1. SiO2 (P6222): MACE-MPA-0 (machine-learned potential) lowest optical phonon at the zone centre (negative if imaginary) -54.04 cm⁻¹
2. tetragonal V4Ag5 (I4/mmm): PET-MAD-S 1.6 (machine-learned potential) lowest optical phonon at the zone centre (negative if imaginary) -29.40 cm⁻¹